Simulation summary

crystal  symmetry  system  functional  remark  electron effective mass [electron masses]
cubic Si1 Sn1  F-43m  -  GLLB-SC  doubtful  0.14
tetragonal B2 Pb1 S4  I422  using the PbB2Se4 cell parameters  PBEsol  -  0.46
monoclinic Ba1 La1 O6 Sr1 Ta1  Cm  +1.5% uniaxial deformation along [001]  r²SCAN  -  0.92
orthorhombic Cd2 Pb2 S3 Se1  Pmm2  -  r²SCAN  doubtful  0.47
tetragonal Ba2 O5 Sc2  P4/mmm  -  r²SCAN  -  0.73
C4H10N2S4  P21/c  +3% shear strain between [010] and [001]  r²SCAN+D4  -  1.32
orthorhombic Ba2In2O5 (barium indium oxide)  Ima2  -  PBEsol  -  0.25
CaCdC2O6  R-3  -  HSE06  -  0.83
orthorhombic As1 Ga6 P4 Sb1  C222  -  HSE06  -  0.14
C4H4O2  P-1  at 1 GPa  r²SCAN+D3(BJ)  doubtful  2.92
monoclinic As1 Ge1 S3  C2/m  -  rev-vdW-DF2  doubtful  0.28
monoclinic Ba1 N2 O8 Si1  C2/m  -  PBEsol  -  0.72
monoclinic C4H6  C2/m  (001)-plane biaxial strain: -0.75%  LDA  -  0.87
BaAu2O2  I41/amd  -  rSCAN  -  0.34
cubic H6 Na1 Pb1 Rh1  F-43m  -  AM05  -  0.47
monoclinic In1 Sc1 Se3  P2_1/m  -  MGGAC  doubtful  0.77
tetragonal Al1 Na1 Se2  I-42d  +1.6% uniaxial deformation along [110]  PBEsol  -  0.21
monoclinic Fe1 La1 O6 Sn1 Sr1  Pc  -  r²SCAN  not the ground state  1.60
trigonal Cd1 Co1 Cs1 H6  P312  under 9 GPa  rSCAN  -  1.07
trigonal Ba1 O9 Sr2 Ti3  P-3m1  (0001)-plane biaxial strain: +1.6%  r²SCAN  -  0.63
hexagonal N (elemental nitrogen)  P6_3/mmc  (0001)-plane biaxial strain: +2%  HSE06+D3  -  1.65
SnPb2TeO4Br2  Amm2  +2.4% biaxial strain in the (100) plane  r²SCAN+SOC  -  0.37
HfS3  P21/m  -1.5% uniaxial strain along [100]  HSE06+D3  -  0.59
monoclinic Ag2 Cd1 S1 Si1 Te3  Cm  -  MS-PBEl  -  0.11